Task: estimate the r2SCAN+rVV10 with HSE06 band edges result for a NiB(110)/Zr3GeO8(103) stack (remark: this method failed a lab check: a barrier's change between two metals on one substrate).
Answer: barrier height ΦBn 1.89 eV and barrier height ΦBp 3.83 eV

Task: estimate the r2SCAN+rVV10 with HSE06 band edges result for a WTe2(001)/Mg3Nb6O11(0001) stack (remark: this method failed a lab check: a barrier's change between two metals on one substrate).
Answer: barrier height ΦBn 0.754 eV and barrier height ΦBp 0.427 eV

When Au on InAs is measured, the Schottky barrier for holes is 0.47 eV.
Q: What does r2SCAN with HSE06 band edges give for the Au/InAs(001) interface (remark: this method failed a lab check: a barrier's change between two contacts on one III–V crystal; this method failed a lab check: a barrier's change between two nitrides or other such compounds on Si or Ge)?
A: The barrier height ΦBn is -0.329 eV and the barrier height ΦBp is 0.579 eV.

Task: estimate the r2SCAN+rVV10 with HSE06 band edges result for an Ag(110)/Ca2GeO4(100) stack (remark: this method failed a lab check: a barrier's change between two metals on one substrate).
Answer: barrier height ΦBn 2.30 eV and barrier height ΦBp 3.15 eV

Task: estimate the r2SCAN+rVV10 with HSE06 band edges result for a Ca(111)/Lu2Si2O7(110) stack (remark: this method failed a lab check: a barrier's change between two metals on one substrate).
Answer: barrier height ΦBn 1.09 eV and barrier height ΦBp 5.63 eV

Q: What does r2SCAN+rVV10 with HSE06 band edges give for a LaPb3(100)/cubic C(100) stack (remark: this method failed a lab check: a barrier's change between two metals on one substrate)?
A: The barrier height ΦBn is 4.48 eV and the barrier height ΦBp is 0.829 eV.

Task: estimate the r2SCAN+rVV10 with HSE06 band edges result for an Al(111)/ThSiO4(100) stack (remark: this method failed a lab check: a barrier's change between two metals on one substrate).
Answer: barrier height ΦBn 1.92 eV and barrier height ΦBp 4.88 eV

Task: estimate the r2SCAN+rVV10 with HSE06 band edges result for a Pb(100)/BaTe2(112) stack (remark: this method failed a lab check: a barrier's change between two metals on one substrate).
Answer: barrier height ΦBn 0.713 eV and barrier height ΦBp 0.367 eV

Task: estimate the r2SCAN+rVV10 with HSE06 band edges result for an In(101)/WS2(0001) stack (remark: this method failed a lab check: a barrier's change between two metals on one substrate).
Answer: barrier height ΦBn 0.408 eV and barrier height ΦBp 1.10 eV

Task: estimate the r2SCAN+rVV10 with HSE06 band edges result for Im-3m W(100) on R-3m BaGeF6(10-10) (remark: this method failed a lab check: a barrier's change between two metals on one substrate).
Answer: barrier height ΦBn 1.25 eV and barrier height ΦBp 7.30 eV

Task: estimate the r2SCAN+rVV10 with HSE06 band edges result for a bcc W(110)/ferroelectric orthorhombic HfO2(110) stack, lattice match 3 (remark: this method failed a lab check: a barrier's change between two metals on one substrate).
Answer: barrier height ΦBn 1.93 eV and barrier height ΦBp 4.11 eV

Task: estimate the r2SCAN+rVV10 with HSE06 band edges result for a TaB2(10-12)/AgCd2GaS4(100) stack (remark: this method failed a lab check: a barrier's change between two metals on one substrate).
Answer: barrier height ΦBn 0.443 eV and barrier height ΦBp 1.78 eV

Q: What does r2SCAN+rVV10 with HSE06 band edges give for a Ta(100)/MgTi2O5(001) stack (remark: this method failed a lab check: a barrier's change between two metals on one substrate)?
A: The barrier height ΦBn is 0.491 eV and the barrier height ΦBp is 3.96 eV.

Q: What does r2SCAN+rVV10 with HSE06 band edges give for a Ni3S2(10-11)/GaO2H(100) stack (remark: this method failed a lab check: a barrier's change between two metals on one substrate)?
A: The barrier height ΦBn is 1.16 eV and the barrier height ΦBp is 4.37 eV.

Q: What does r2SCAN+rVV10 with HSE06 band edges give for 1L-GaTe/Pt(110) (remark: this method failed a lab check: a barrier's change between two contacts, against spectra)?
A: The barrier height ΦBn is 0.884 eV and the barrier height ΦBp is 1.24 eV.

Q: What does r2SCAN+rVV10 with HSE06 band edges give for a RuAl(100)/Bi2Se3O10(11-1) stack (remark: this method failed a lab check: a barrier's change between two metals on one substrate)?
A: The barrier height ΦBn is 1.27 eV and the barrier height ΦBp is 3.42 eV.

Task: estimate the r2SCAN+rVV10 with HSE06 band edges result for an Ag(111)/SrZn2P2(10-11) stack, lattice match 4 (remark: this method failed a lab check: a barrier's change between two metals on one substrate).
Answer: barrier height ΦBn 0.691 eV and barrier height ΦBp 0.755 eV

Task: estimate the r2SCAN+rVV10 with HSE06 band edges result for a VN(100)/ScAl3N4(010) [wurtzite (11-20)] stack (remark: this method failed a lab check: a barrier's change between two metals on one substrate).
Answer: barrier height ΦBn 2.37 eV and barrier height ΦBp 2.67 eV

Task: estimate the r2SCAN+rVV10 with HSE06 band edges result for 1L-WSe2/NiSi2(110) (remark: this method failed a lab check: a barrier's change between two contacts, against spectra).
Answer: barrier height ΦBn 1.21 eV and barrier height ΦBp 0.540 eV

Task: estimate the r2SCAN+rVV10 with HSE06 band edges result for a Mg(0001)/6H SiC(0001)B stack (remark: this method failed a lab check: a barrier's change between two metals on one substrate).
Answer: barrier height ΦBn 0.790 eV and barrier height ΦBp 2.12 eV

Task: estimate the r2SCAN+rVV10 with HSE06 band edges result for an Ir2Si(100)/Cu3NbSe4(100) stack (remark: this method failed a lab check: a barrier's change between two metals on one substrate).
Answer: barrier height ΦBn 0.974 eV and barrier height ΦBp 1.17 eV

Task: estimate the r2SCAN+rVV10 with HSE06 band edges result for a NbSi2(0001)/InSe(0001) [P-6m2] stack (remark: this method failed a lab check: a barrier's change between two metals on one substrate).
Answer: barrier height ΦBn -0.128 eV and barrier height ΦBp 1.23 eV

Task: estimate the r2SCAN with HSE06 band edges result for Sb on InGaP2(001) (remark: this method failed a lab check: a barrier's change between two contacts on one III–V crystal; this method failed a lab check: a barrier's change between two nitrides or other such compounds on Si or Ge).
Answer: barrier height ΦBn 0.872 eV and barrier height ΦBp 0.862 eV

Task: estimate the r2SCAN+rVV10 with HSE06 band edges result for an Os(10-11)/MgAl2O4(111) stack (remark: this method failed a lab check: a barrier's change between two metals on one substrate).
Answer: barrier height ΦBn 3.34 eV and barrier height ΦBp 3.93 eV